First-principles data

Crystal; Symmetry; Functional; Result
tetragonal Ir₂LaB₂N; No. 139; DFT (r2SCAN); "unscreened plasma energy of free electrons 3.67 eV; least unscreened plasma energy over polarisations 3.57 eV; lowest plasmon 17.98 eV; sunlight absorbed by an opaque piece 55 %; daylight through a 10 nm film 30 %; width of hyperbolic range 0.00 eV"
GeMoO4; I41md; hybrid DFT (HSE06); sizes of the largest moments within atomic spheres (Mo) 1.09 μB
Sc2NiP; Amm2; DFT (r2SCAN); volume 16.7 Å³ per atom
Sr3FeTc2O9; P-3m1; r²SCAN+U; "mean Bader basin volume (Sr) 15.8 Å³; mean Bader basin volume (Fe) 7.2 Å³; mean Bader basin volume (Tc) 9.6 Å³; mean Bader basin volume (O) 12.2 Å³"